Computed values

Compound; Case; Functional; Remark; Result
gaseous Ta(NtBu)H2; name: (tert-butylimido)dihydridotantalum; binary-encounter-Bethe (BEB) theory on Hartree-Fock orbitals with an ωB97M-V threshold; "not checked against measurements; Hartree-Fock's electronic state may differ from DFT's"; "peak total electron-impact ionization cross section 18.5 Å²; electron energy at the peak of the ionization cross section 72 eV"
gaseous Mo(SiH3)F5; name: pentafluoro(silyl)molybdenum; binary-encounter-Bethe (BEB) theory on Hartree-Fock orbitals with an ωB97M-V threshold; "not checked against measurements; Hartree-Fock's electronic state may differ from DFT's"; "peak total electron-impact ionization cross section 11.6 Å²; electron energy at the peak of the ionization cross section 106 eV"
gaseous Rh(acac)2; name: bis(acetylacetonato)rhodium; binary-encounter-Bethe (BEB) theory on Hartree-Fock orbitals with an ωB97M-V threshold; "not checked against measurements; Hartree-Fock's electronic state may differ from DFT's"; "peak total electron-impact ionization cross section 32.5 Å²; electron energy at the peak of the ionization cross section 84 eV"
gaseous Hthd; name: 2,2,6,6-tetramethyl-3,5-heptanedione (enol); binary-encounter-Bethe (BEB) theory on Hartree-Fock orbitals with an ωB97M-V threshold; -; peak total electron-impact ionization cross section 28.5 Å²
gaseous MoO2Cl(OH); name: chloro(hydroxo)dioxomolybdenum; binary-encounter-Bethe (BEB) theory on Hartree-Fock orbitals with an ωB97M-V threshold; "not checked against measurements; Hartree-Fock's electronic state may differ from DFT's"; "peak total electron-impact ionization cross section 10.6 Å²; electron energy at the peak of the ionization cross section 91 eV"
gaseous CuMe2; name: dimethylcopper; binary-encounter-Bethe (BEB) theory on Hartree-Fock orbitals with an ωB97M-V threshold; "not checked against measurements; its ionization threshold is unsure; Hartree-Fock's electronic state may differ from DFT's"; "peak total electron-impact ionization cross section 9.29 Å²; electron energy at the peak of the ionization cross section 76 eV"
gaseous CHF2CHF2; name: 1,1,2,2-tetrafluoroethane; binary-encounter-Bethe (BEB) theory on Hartree-Fock orbitals with an ωB97M-V threshold; its ionization threshold is unsure; peak total electron-impact ionization cross section 7.28 Å²
gaseous AlMe2(OiPr); name: isopropoxodimethylaluminium (DMAI); binary-encounter-Bethe (BEB) theory on Hartree-Fock orbitals with an ωB97M-V threshold; not checked against measurements; "peak total electron-impact ionization cross section 18.1 Å²; electron energy at the peak of the ionization cross section 75 eV"